Crystal & Symmetry & Functional & Remark & Highest phonon wavenumber at q = 0 (without LO–TO splitting) [cm^-1] \\
\hline
Y$_{6}$SbTe$_{3}$S$_{2}$ & C2/m & PET-MAD-S 1.6 (machine-learned potential) & without LO-TO splitting & 272 \\
BaNi3Ga2 & P-1 & SevenNet-l3i5 (machine-learned potential) & doubtful; without LO-TO splitting & 262 \\
Pt3Ni2Al & Cmmm & GGA-PBEsol & without LO-TO splitting & 337 \\
PdMoTiHf & P4mm & PET-OMAD-S (machine-learned potential) & without LO-TO splitting & 267 \\
Zn$_{4}$CdSe$_{3}$Te$_{2}$ & Imm2 & PET-OMat-S (machine-learned potential) & without LO-TO splitting & 211 \\
TiRhP & P-62m & GGA-PBEsol & without LO-TO splitting & 395 \\
Ir$_{3}$Ba$_{2}$O$_{8}$ & C2/m & GGA-PBEsol & without LO-TO splitting & 628 \\
Cd2Hg3S2Te3 & R3m & SevenNet-0 (machine-learned potential) & without LO-TO splitting & 253 \\
AgYSrSTe$_{2}$ & Cmcm & GGA-PBEsol & without LO-TO splitting & 243 \\
Al$_{4}$Au$_{3}$Ca$_{2}$Si$_{2}$ & Cmmm & MACE-MPA-0 (machine-learned potential) & without LO-TO splitting & 354 \\
InMgCa$_{3}$ & Cmcm & GGA-PBEsol & without LO-TO splitting & 208 \\
BiRhBaO$_{6}$ & P312 & GGA-PBEsol & without LO-TO splitting & 621 \\
NbTa$_{2}$Hf$_{2}$C$_{5}$ & I4/mmm & GGA-PBEsol & without LO-TO splitting & 653 \\
TaAu5 & P-62m & PET-OMAD-S (machine-learned potential) & without LO-TO splitting & 156 \\
Mo$_{11}$Ti & Cmmm & GGA-PBEsol & without LO-TO splitting & 293 \\
AlScY$_{2}$O$_{6}$ & P2$_{1}$/c & GGA-PBEsol & without LO-TO splitting & 682 \\
AlAg$_{6}$ & R$\bar{3}$ & EAM (force field) & without LO-TO splitting & 223 \\
InBiSb$_{2}$Se$_{6}$ & Cm & MACE-MPA-0+D3(BJ) (machine-learned potential) & without LO-TO splitting & 207 \\
SrBaSbI & R3m & LDA & without LO-TO splitting & 134 \\
Hg$_{2}$Cd$_{3}$S$_{2}$Te$_{3}$ & Cm & PET-OMat-S (machine-learned potential) & without LO-TO splitting & 248 \\
VNb$_{4}$Ge$_{3}$ & I4/mcm & PET-MAD-S 1.6 (machine-learned potential) & without LO-TO splitting & 318 \\
InMg$_{2}$N & R$\bar{3}$m & PET-OMat-S (machine-learned potential) & without LO-TO splitting & 474 \\
Pt$_{8}$Mg & I4/mmm & PET-OMAD-S (machine-learned potential) & without LO-TO splitting & 300 \\
Sr$_{2}$OPo & P4/nmm & PET-MAD-S 1.6+D3(BJ) (machine-learned potential) & without LO-TO splitting & 399 \\
Al$_{3}$BP$_{3}$As & Pmm2 & PET-OMAD-S (machine-learned potential) & without LO-TO splitting & 620 \\
Ni$_{3}$Co & P4/mmm & MEAM (force field) & without LO-TO splitting & 316 \\
Fe$_{2}$YBSi & I4mm & PET-OMat-S (machine-learned potential) & without LO-TO splitting & 494 \\
Ga$_{5}$Co$_{2}$Sr & Immm & GGA-PBEsol & without LO-TO splitting & 335 \\
Ga3Al2NP4 & Cm & GGA-PBEsol & without LO-TO splitting & 640 \\
Pt$_{4}$W & I4/m & EAM (force field) & without LO-TO splitting & 145 \\
Ni$_{3}$Co$_{4}$ & P6$_{3}$/m & GGA-PBEsol & without LO-TO splitting & 305 \\
Cu$_{2}$Au$_{3}$Ge & P4/mmm & GGA-PBEsol & without LO-TO splitting & 179 \\